r²SCAN+U predicts that CeZnB$_{5}$O$_{10}$ (P2$_{1}$/c) has an energy above hull of 0.0 meV/atom and a density of 4.41 g/cm³.

r²SCAN+U predicts that SrZnV(PO$_{4}$)$_{2}$ (P-1) has an energy above hull of 25 meV/atom and a density of 4.16 g/cm³.